First-principles data

- PdCuAl3 (No. 63): DFT (r2SCAN) crystal density 5.43 g/cm³, E_hull (compound itself excluded from the hull) -8 meV atom⁻¹, cohesive energy of the solid 4.27 eV atom⁻¹, density of states at the Fermi level 0.23 per eV per atom
- LiInGe (F-43m), temperature: 300: Boltzmann equation in PET-MAD, on a structure that the potential relaxed and DFT didn't average phonon thermal conductivity at 300 K from Boltzmann transport with an ML potential 8.50 W/(m·K), κph at 300 K along the most thermally conductive direction, from the BTE using a machine learning potential (MLP) 8.50 W/(m·K), lattice thermal conductivity along the least conductive direction at 300 K (BTE, machine-learned potential) 8.50 W/(m·K), κL anisotropy (max/min) at 300 K from the phonon BTE with an ML potential 1.00, Tr(κL)/3 of the isotope-pure crystal at 300 K from the phonon Boltzmann equation with an ML interatomic potential 8.69 W/(m·K), average fractional linewidth Γ/ω at T = 300 K from the phonon BTE with an ML potential 1.24 %
- CaPbSe2 (P4/mmm): perturbation theory (r²SCAN) high-frequency dielectric constant used as input to AMSET 10.8
- ZnBe2Te3 (No. 156), temperature: 300: Boltzmann equation in PET-MAD, on a structure that the potential relaxed and DFT didn't coherence (tunnelling) conductivity normalised to total κL at 300 K (BTE, MLIP force constants) 0.30 %, four-phonon scattering rate normalized to the total rate for heat-carrying phonons at 300 K (BTE with MLP force constants) 10.4 %, cutoff MFP giving half of the total lattice thermal conductivity at 300 K by the BTE with a machine-learned force field 202.5 nm, aa component of the lattice thermal conductivity tensor at 300 K (phonon Boltzmann equation, ML interatomic potential) 26.91 W/(m·K), MLIP-based phonon thermal conductivity in the b direction at 300 K from Boltzmann transport theory 26.91 W/(m·K), lattice thermal conductivity along [001] at 300 K obtained by solving the BTE with MLIP force constants 19.72 W/(m·K)
- PdAl2 (No. 225), spin-orbit: if heavy: anisotropic Eliashberg theory in r²SCAN anisotropic Eliashberg Tc (r2SCAN, with any spin-orbit correction) 0.4 K
- SrTi2O5 (No. 65): hybrid DFT (HSE06) calculated minimum direct band gap 3.28 eV, calculated band gap with SOC 2.91 eV
- Sc3Al8Ge(001) surface (No. 47): DFT (r2SCAN) surface formation energy 1.3 J m⁻²
- WRu2Zn (No. 225): hybrid DFT (HSE06) calculated E_gap 0.0 eV
- Bi3S4Cl (No. 11): DFT (r2SCAN) (remark: without LO-TO splitting) top zone-centre optical mode 305 cm-1
- FePtSb6 (No. 201): DFT (r2SCAN) bulk modulus B0 95 GPa
- Au2SbAsTe2 (No. 4): r²SCAN+rVV10 formation enthalpy 0.0 eV atom⁻¹
- TiP2O7 (titanium diphosphate) (No. 7): r²SCAN+rVV10 calculated minimum direct band gap 3.90 eV